DFT results

When Co2F7 [C2/c] is calculated with r2SCAN+U, the volumetric mass density is 3.48 g/cm3 and the energy relative to the most stable decomposition products is 14 meV/atom.